Simulation summary

α-cristobalite SiO2(101) with 4.9 single silanols per nm², band of the O-H stretch of OH bonded to Hf (the highest in wavenumber of 3 such; one mode per cell) at the reacting site before the step Hf-O-H* + SiH3(NiPr2) → Hf-O-SiH3* + HNiPr2 (earlier: HfCl4 binds at O-H and loses Cl as HCl, then H2O replaces the grafted group's Cl with OH, releasing HCl (three times)), 1.6 nm² cell | rev-vdW-DF2 | bond length averaged over the stretching bonds: 0.964 Å
otherwise hydrogen-terminated Si(110) surface, band of the Ge-H stretch of GeH bonded to two Ge and two Si (one mode per cell) at the reacting site after the step GeH3* → GeH* + H2(g) (at two bonded surface atoms (Ge-GeH3 and Ge-H)), 1.3 nm² cell | rev-vdW-DF2 (remark: the product may have lower forms) | bond length averaged over the stretching bonds: 1.560 Å